First-principles data

Formula, Space group, Method, Remark, Mixing energy relative to Pt₃Se₄S₂ and Pt₃Te₄S₂ in the R3 structure [meV atom⁻¹]
rhombohedral Pt₃Te₃SeS₂, R3, DFT-r2SCAN, doubtful: it includes the strain energy of another functional's geometry, 5.573
rhombohedral Pt₃TeSe₃S₂, R3, DFT-r2SCAN, doubtful: it includes the strain energy of another functional's geometry, -1.994
Pt3Te2Se2S2, P1, DFT-PBEsol, -, 2.177